r2SCAN gives Ag at the Σ3 (112)[1-10] twin (coherent, symmetric tilt) in bcc Mo (solute concentration per unit boundary area: 1.37 nm⁻²) (remark: this method missed its lab check) an energy change on moving the solute from its most stable bulk Mo site to the most stable segregation site (negative if bound) of -0.39 eV.